L1₂-ordered AgPd3(111), slab thickness = 11.3 Å by r2SCAN meta-GGA -> mean nearest-neighbor separation 2.771 angstrom, slab thickness d between the centres of the outermost atoms 9.297 angstrom, shortest nearest-neighbor distance 2.763 angstrom
Mo4Nb(100) in No. 87, slab thickness = 7.1 Å by r2SCAN meta-GGA -> mean nearest-neighbor separation 2.627 angstrom, slab thickness d between the centres of the outermost atoms 5.802 angstrom, shortest nearest-neighbor distance 2.549 angstrom
BCaNPd(100) in No. 129, slab thickness = 5.6 Å by r2SCAN meta-GGA -> mean nearest-neighbor separation 1.818 angstrom, slab thickness d between the centres of the outermost atoms 3.866 angstrom, shortest nearest-neighbor distance 1.326 angstrom
Al2Ga2Mg(100) in No. 139, slab thickness = 10.3 Å by r2SCAN meta-GGA -> mean nearest-neighbor separation 2.613 angstrom, slab thickness d between the centres of the outermost atoms 8.598 angstrom, shortest nearest-neighbor distance 2.385 angstrom
CuIn3La3Pt2(10-10) in No. 189, slab thickness = 20.0 Å by r2SCAN meta-GGA -> mean nearest-neighbor separation 2.905 angstrom, slab thickness d between the centres of the outermost atoms 18.61 angstrom, shortest nearest-neighbor distance 2.741 angstrom
Ni3Ti2(001) in No. 63, slab thickness = 4.3 Å by r2SCAN meta-GGA -> mean nearest-neighbor separation 2.332 angstrom, slab thickness d between the centres of the outermost atoms 2.185 angstrom, shortest nearest-neighbor distance 2.307 angstrom
Cu8Si(100) in No. 139, slab thickness = 15.0 Å by r2SCAN meta-GGA -> mean nearest-neighbor separation 2.459 angstrom, slab thickness d between the centres of the outermost atoms 13.60 angstrom, shortest nearest-neighbor distance 2.412 angstrom
Cu2O3 in Fdd2, (110) surface, 14.9 Å film by r2SCAN meta-GGA -> mean nearest-neighbor separation 1.813 angstrom, slab thickness d between the centres of the outermost atoms 14.29 angstrom, shortest nearest-neighbor distance 1.768 angstrom
Mo2Nb2Zr, slab model of the (001) surface, ~9 Å thick, indexed on the ordered crystal's axes, outermost Mo replaced by Ta by DFT (PBEsol) -> mean nearest-neighbor separation 2.733 angstrom, height difference Δz between the highest and lowest atoms 7.084 angstrom, nearest-neighbour distance from a substitution site to the rest of the slab 2.695 angstrom
PbSnTe2 in R3m, (11-20) surface, 4.4 Å film by HSE06 hybrid DFT -> mean nearest-neighbor separation 2.895 angstrom, slab thickness d between the centres of the outermost atoms 2.067 angstrom, shortest nearest-neighbor distance 2.856 angstrom
F6SrZn2(11-20) in No. 162, slab thickness = 5.3 Å by HSE06 hybrid DFT -> mean nearest-neighbor separation 1.994 angstrom, slab thickness d between the centres of the outermost atoms 4.249 angstrom, shortest nearest-neighbor distance 1.868 angstrom
CVZr2(10-10) in No. 194, slab thickness = 11.1 Å by r2SCAN meta-GGA (remark: doubtful) -> mean nearest-neighbor separation 2.313 angstrom, slab thickness d between the centres of the outermost atoms 9.700 angstrom, shortest nearest-neighbor distance 2.187 angstrom
AlRu4Ti5(110) in No. 123, slab thickness = 6.5 Å by r2SCAN meta-GGA -> mean nearest-neighbor separation 2.585 angstrom, slab thickness d between the centres of the outermost atoms 4.543 angstrom, shortest nearest-neighbor distance 2.489 angstrom
Hf4InMgN2(11-20) in No. 187, slab thickness = 6.4 Å by r2SCAN meta-GGA -> mean nearest-neighbor separation 2.337 angstrom, slab thickness d between the centres of the outermost atoms 4.809 angstrom, shortest nearest-neighbor distance 2.058 angstrom
AuCsSe3(001) in No. 15, slab thickness = 10.6 Å by HSE06 hybrid DFT -> mean nearest-neighbor separation 2.628 angstrom, slab thickness d between the centres of the outermost atoms 10.12 angstrom, shortest nearest-neighbor distance 2.357 angstrom
Cu4Ni2Y(101) in No. 139, slab thickness = 7.6 Å by r2SCAN meta-GGA -> mean nearest-neighbor separation 2.411 angstrom, slab thickness d between the centres of the outermost atoms 6.056 angstrom, shortest nearest-neighbor distance 2.334 angstrom
BaCaNi(010) in No. 11, slab thickness = 6.2 Å by r2SCAN meta-GGA -> mean nearest-neighbor separation 2.665 angstrom, slab thickness d between the centres of the outermost atoms 4.853 angstrom, shortest nearest-neighbor distance 2.275 angstrom
Bi2Ca6Pd(10-10) in No. 189, slab thickness = 21.7 Å by r2SCAN meta-GGA -> mean nearest-neighbor separation 3.177 angstrom, slab thickness d between the centres of the outermost atoms 20.16 angstrom, shortest nearest-neighbor distance 3.009 angstrom
AgPdZr(110) in No. 107, slab thickness = 4.9 Å by r2SCAN meta-GGA -> mean nearest-neighbor separation 2.673 angstrom, slab thickness d between the centres of the outermost atoms 2.604 angstrom, shortest nearest-neighbor distance 2.601 angstrom
LaNiSc2(110) in No. 123, slab thickness = 9.2 Å by r2SCAN meta-GGA -> mean nearest-neighbor separation 2.672 angstrom, slab thickness d between the centres of the outermost atoms 7.071 angstrom, shortest nearest-neighbor distance 2.494 angstrom
AgGaZn(11-20) in No. 156, slab thickness = 7.3 Å by r2SCAN meta-GGA -> mean nearest-neighbor separation 2.643 angstrom, slab thickness d between the centres of the outermost atoms 5.715 angstrom, shortest nearest-neighbor distance 2.597 angstrom
Al2Ni(100) in No. 12, slab thickness = 12.8 Å by r2SCAN meta-GGA -> mean nearest-neighbor separation 2.487 angstrom, slab thickness d between the centres of the outermost atoms 11.16 angstrom, shortest nearest-neighbor distance 2.424 angstrom
Hg2SeTe3Zn2(11-20) in No. 156, slab thickness = 6.6 Å by r2SCAN meta-GGA -> mean nearest-neighbor separation 2.614 angstrom, slab thickness d between the centres of the outermost atoms 5.059 angstrom, shortest nearest-neighbor distance 2.575 angstrom
tetragonal germanium oxide(100), slab thickness = 11.1 Å by r2SCAN meta-GGA -> mean nearest-neighbor separation 1.855 angstrom, slab thickness d between the centres of the outermost atoms 10.78 angstrom, shortest nearest-neighbor distance 1.815 angstrom
As2Mg2Sr(11-20) in No. 164, slab thickness = 13.2 Å by HSE06 hybrid DFT -> mean nearest-neighbor separation 2.738 angstrom, slab thickness d between the centres of the outermost atoms 11.12 angstrom, shortest nearest-neighbor distance 2.605 angstrom
MnTeMoO6 in P21212, sheet, 2 layers by r2SCAN+rVV10 (remark: not the ground state) -> mean nearest-neighbor separation 1.850 angstrom, height difference Δz between the highest and lowest atoms 16.51 angstrom, mean layer spacing 8.891 angstrom
HfNbS6Zr in No. 149, 2D sheet, layer number N = 1 by r2SCAN+D3(BJ) -> mean nearest-neighbor separation 2.504 angstrom, height difference Δz between the highest and lowest atoms 2.952 angstrom, lattice parameter a 6.160 angstrom
IrLa(10-10) in No. 194, slab thickness = 15.4 Å by r2SCAN meta-GGA -> mean nearest-neighbor separation 2.859 angstrom, slab thickness d between the centres of the outermost atoms 13.76 angstrom, shortest nearest-neighbor distance 2.733 angstrom
ZrSe2Cl2 in C2/m, sheet, 1 layer by HSE06+D3 -> mean nearest-neighbor separation 2.461 angstrom, height difference Δz between the highest and lowest atoms 4.256 angstrom, lattice parameter a 6.493 angstrom, lattice constant b 12.18 angstrom
CoCuRu, slab model of the (10-10) surface, thickness ≈ 9 Å, Ni substituted for the outermost Cu by DFT (PBEsol) -> mean nearest-neighbor separation 2.434 angstrom, height difference Δz between the highest and lowest atoms 7.807 angstrom, nearest-neighbour distance from a substitution site to the rest of the slab 2.450 angstrom
Co3Fe3Ni2Pt2(110) in No. 99, slab thickness = 7.9 Å by DFT (PBEsol) -> mean nearest-neighbor separation 2.407 angstrom, slab thickness d between the centres of the outermost atoms 6.217 angstrom, shortest nearest-neighbor distance 2.312 angstrom
InGa3N2As2 in P3m1, (11-20) surface, 7.2 Å film by DFT (PBEsol) -> mean nearest-neighbor separation 2.115 angstrom, slab thickness d between the centres of the outermost atoms 7.023 angstrom, shortest nearest-neighbor distance 1.836 angstrom